DFT results

Crystal; Space group; Method; Result
C2N4O4Te3; C2/c; HSE06+D3; "density 3.562 g/cm³; average nearest-neighbor distance ⟨dNN⟩ 1.505 Å; length of lattice vector a 14.36 Å; b lattice parameter 9.143 Å; cell length c 9.196 Å; lattice angle β of the conventional cell 125.5 °"
Zr5Al2C2N; R-3m; PET-OMat-S (machine-learned potential); lowest optical-branch frequency at the BZ center (negative for an imaginary mode) 59.87 cm^-1